formula; space group; system; functional; remark; result
the gas-phase dissociative electron attachment e⁻ + ZnMeBr → ZnBr + CH3⁻; -; -; r2SCAN-D4//ωB97X-D3(BJ); not checked against measurements; thermochemical threshold energy at 0 K 3.07 eV
wurtzite GaN; P63mc; Al on Ga's site next to a vacancy of Ga, charge -2, spin 1/2, about C1 symmetry, nucleus: Ga with 4 N at 1.92 to 1.96 Å, 1.92 Å from the atom with the most spin; DD-PBE0 on HSE06 geometries; -; "quadrupole coupling eQVzz/h of ⁶⁹Ga 14.2 MHz; net spin on the atom (in its Voronoi cell) -0.004 electrons"
non-crystalline Al2O3 confined between the (001) faces of two TaN electrodes; -; mean line of the regular N atoms inside the electrode in a stack; PBEsol on r2SCAN geometries; "one small model of the interface; the stack has a lower, rebuilt form"; standard deviation over atoms of the initial-state N 1s shift 0.20 eV
NbCl5 on p(2×2)-O/Ru(0001), 0.25 ML O in hcp hollows; -; associative (non-dissociative) adsorption at 0.99 nm⁻²; r2SCAN+rVV10; -; "net Bader charge on the adsorbate -0.34 e; work function change on adsorption 0.57 eV"
pristine am-InGaZnO4 surface; -; "C atom (in C3H9Si; bonded to 3 H and Si; one of 3 alike) of reacted SiMe3Cl (split into C3H9Si (on O) and Cl (on Zn)), coverage 0.86 × 10¹⁴ cm⁻²"; PBEsol ΔSCF on r2SCAN+rVV10 geometries; "not checked against measurements; one small patch, and a learned potential made the glass; other products may be lower"; core-level C 1s binding-energy shift (relative to C bonded to 3 H and Si in gaseous SiMe3Cl) 0.00 eV
amorphous HfO2 with 6.7×10¹⁴ OH/cm²; -; "reaction [C2H3O2]* + HfCp2Cl2 → Cl* + [C2H3O2]Hf(C5H5)2Cl* (HfCp2Cl2 = dichlorobis(cyclopentadienyl)hafnium) at a full inhibitor layer of acetic acid (bound by AcOH + OH* → C2H3O2* + H2O; 6.7 per nm²), surface cell area 1.19 nm², p = 10 Pa"; transition-state theory on r2SCAN+rVV10; "not checked against measurements; a higher saddle may lie on the way; an unconfirmed saddle; one patch of a glass that a learned potential made; with estimated vibrations"; "Arrhenius activation energy of the reaction from the adsorbed state (250 °C) 1.39 eV; log10 of the prefactor of the reaction from the adsorbed state in s⁻¹ (250 °C) 11.7; log10 of the rate constant of the reaction from the adsorbed state in s⁻¹ (250 °C) -1.6; log10 of the forward rate per site in s⁻¹, ignoring the reverse reaction (250 °C) -7.4"
Si(111), with one H on each top Si atom; -; ordered monolayer of the alkene C13H26 (Si-H* + R-CH=CH2 → Si-CH2CH2R*, R = undecyl), 3.91 molecules per nm², 2 per cell; optB88-vdW on rev-vdW-DF2 geometries; "this kind of calculation missed its lab check; such changes were mostly too negative"; change in work function on coating (the step in the vacuum level, with no band bending) -0.66 eV
α-AlF3(11-20); -; reaction Al(CH3)3* → Al vacancy + Al(CH3)3(g) at a top Al atom (originally bonded to 5 F), 1.39 nm² cell; RPBE//r2SCAN+rVV10; "not checked against measurements; a state may be metastable; includes a rearrangement of the surface"; desorption energy of the etch product 0.16 eV
perovskite-phase SrTiO3 with Hf occupying 1 of the Ti sites in 4 formula units; -; P1 phase in a (001) film epitaxially constrained to the SrMoO3 lattice, referred to pseudocubic axes a ≤ b; r2SCAN+rVV10; "not checked against measurements; for one orientation of the dopants; omits the quantum motion that keeps real SrTiO3 non-polar; includes local shifts around the defects"; "mean polar displacement of Ti along a 0.062 Å; mean polar displacement of Ti along b 0.061 Å; mean polar displacement of Ti along c 0.072 Å"
(101) surface of α-cristobalite SiO2 with 4.9 Q³ silanols/nm²; -; "band of the bend of OH bonded to Si (mixed with the bend of OH bonded to Hf and Si; Si-O stretch of OH bonded to Si; the 2nd highest in wavenumber of 3 such; one mode per cell) at the reacting site after the step O-H* + Hf(OMe)4 → O-Hf(OMe)3* + MeOH, cell area 1.6 nm²"; PBEsol; "not checked against measurements; the product may have lower forms"; infrared intensity (per cell, field normal to the surface) 7.4 km/mol
yttrium aluminum nitride (YAl3N4); Cm; substitutional germanium impurity at the aluminum site, ordered-alloy cell, site 2a, N coordination number 4, mean interatomic distance to these N atoms 1.96 Å; r2SCAN; -; "unpaired electrons (charge +1) 0.0; unpaired electrons (charge 0) 1; unpaired electrons (charge -1) 0.0"
a 4-atom Rh cluster on bare α-Al2O3(0001); -; lowest form found, unreacted with the surface; HSE06+D3(BJ)//r2SCAN+rVV10; "the same calculation in r2SCAN+rVV10 missed its lab check; the flat form isn't level"; "binding energy per atom against isolated adatoms (positive if bound) 1.06 eV; binding energy per atom against free atoms (positive if bound) 2.97 eV; energy to split into adsorbed clusters of 2 and 2 atoms 2.05 eV"
amorphous In-Ga-Zn oxide (In:Ga:Zn = 1:3:2); -; "O atom (bonded to 3 In and 1 Zn; 3.94 Å from the defect) at interstitial H (charge -1; as a hydroxyl; nearest metals Zn at 2.4 Å, Zn at 2.5 Å, Zn at 2.8 Å, In at 2.9 Å and Ga at 2.9 Å)"; r2SCAN; "such values missed their lab check; a learned potential made the glass; metals trap two of the electrons, and in HSE06 such forms are almost never as stable as charge +1"; "quadrupole coupling C_Q of ¹⁷O 3.06 MHz; field-gradient asymmetry η 0.30"
CH3CH2C adsorbed on the Mo(321) surface; -; -; optB88-vdW//rev-vdW-DF2; the same calculation in rev-vdW-DF2 missed its lab check; formation energy (against CH4(g) and H2(g)) 1.40 eV
germanium (100) surface, initially bare with p(2×2) buckled dimers, with 12.5 × 10¹⁴ F atoms/cm² adsorbed; -; removal of one surface atom as GeF4(g), 1.28 nm² surface cell; RPBE//r2SCAN+rVV10; "not checked against measurements; a rebuilt layer, which a real surface needn't reach; an upper bound"; removal energy (at the easiest site found, with any ligands taken from the surface) 0.15 eV
reactant complex of the gas-phase oxygen transfer Ir(C2H4)Cp + N2O → IrO(C2H4)Cp + N2; -; multiplicity: singlet; ωB97X-D3(BJ); -; "entropy at 298 K and 1 bar relative to the separated reactants -159.2 J/(mol K); Ir-N distance (additional bond between the two reactants) 1.99 Å; Ir-N Mayer bond order (additional bond between the two reactants) 0.54; total Hirshfeld charge on the first reactant's atoms -0.05 e"
planar-constrained hexagonal h-AlN with 16.7% of the cations replaced by In; -; epitaxial constraint: wurtzite-phase (0001), biaxial strain +2%, single quasirandom configuration, Al40In8N48; LDA; not checked against measurements; energy relative to the wurtzite film 344.8 meV per formula unit
a-InGaZnO (In:Ga:Zn = 10:1:1); -; "O atom (neighbours Ga at 1.86 Å (which has 4 O), In at 2.05 Å (5 O), In at 2.28 Å (6 O), In at 2.57 Å (6 O); 2.08 Å from the defect) at an O vacancy (charge +2; the missing O was bonded to 2 In and 1 Ga; nearest metals In at 2.0 Å, In at 2.2 Å, Ga at 2.3 Å, In at 3.6 Å and Zn at 3.8 Å)"; r2SCAN ΔSCF; "not checked against measurements; a learned potential made the glass; includes a lasting rearrangement of the glass; without the cell's charged background, about 0.2 eV higher per unit of positive charge"; core-level O 1s binding-energy shift (relative to its element's mean in the defect-free film) 0.59 eV
vaporization of solid CrO2F2 to CrO2F2(g); -; layered solid with P21/c symmetry and 4 formula units per primitive unit cell; rev-vdW-DF2; "this method missed its lab check on differences between like compounds; the volume may be wrong, to judge by measurements; the crystal's bond lengths may be wrong, to judge by measurements"; change in zero-point energy on sublimation -2.7 kJ/mol
adlayer of dmap on Cu(111); -; 1.41 nm² cell, dmap: 1-dimethylamino-2-propoxide; r2SCAN+rVV10//rev-vdW-DF2; not checked against measurements; "mean formation energy per adsorbate (0.7 per nm², against CH4(g), H2O(g), NH3(g) and H2(g)) 3.68 eV; mean formation energy per adsorbate (1.4 per nm², against CH4(g), H2O(g), NH3(g) and H2(g)) 3.79 eV; mean formation energy per adsorbate (2.1 per nm², against CH4(g), H2O(g), NH3(g) and H2(g)) 3.95 eV; mean formation energy per adsorbate (2.8 per nm², against CH4(g), H2O(g), NH3(g) and H2(g)) 4.21 eV; mean formation energy per adsorbate (4.3 per nm², against CH4(g), H2O(g), NH3(g) and H2(g)) 4.63 eV; mean formation energy per adsorbate (5.0 per nm², against CH4(g), H2O(g), NH3(g) and H2(g)) 4.89 eV"
Co at the Σ5 (210)[001] symmetric tilt grain boundary of Ir (fcc); -; substitutional at Ir site, 1.21 solute atoms/nm²; LDA + Landauer transport; "the same calculation in r2SCAN missed its lab check on pure metals' clean boundaries; what a magnetic solute adds depends strongly on the functional; may not be converged"; "specific resistance added to the clean boundary's 0.031 fΩ m²; specific resistance 0.475 fΩ m²; mean electron reflection probability 49.6 %; Landauer conductance per area 1.045 ×10¹⁵ S/m²"
the gas-phase addition MoO2Br2 + NH3 → Mo(NH2O)(OH)Br2; -; -; transition-state theory with Eckart tunneling on PBE0-D3(BJ)//ωB97X-D3(BJ); "not checked against measurements; part of the path wasn't followed, so the barrier may be higher; needs a change of spin, so may be far slower; may be far slower at low pressure"; "log10 of the rate constant in cm³ molecule⁻¹ s⁻¹ (100 °C, triplet path, high-pressure limit) -51.2; log10 of the rate constant in cm³ molecule⁻¹ s⁻¹ (200 °C, triplet path, high-pressure limit) -43.3; log10 of the rate constant in cm³ molecule⁻¹ s⁻¹ (300 °C, triplet path, high-pressure limit) -38.0; log10 of the rate constant in cm³ molecule⁻¹ s⁻¹ (400 °C, triplet path, high-pressure limit) -34.4"
Ta(NMe2)5 adsorbed on amorphous Si3N4 with 4.3 NH2 and 4.3 NH per nm²; -; coverage 0.86 per nm², intact; r2SCAN+rVV10; "not checked against measurements; one small patch, and a learned potential made the glass; the surface is metastable, as it has a lower form"; adsorption energy (negative if bound) -1.05 eV
rock-salt AlN doped with 16.7 at.% Gd (cation basis); -; zero external stress, random alloy modelled by one Al40Gd8N48 SQS; PBEsol; the same calculation in r2SCAN+rVV10 missed its lab check; energy relative to the wurtzite phase 323.5 meV per formula unit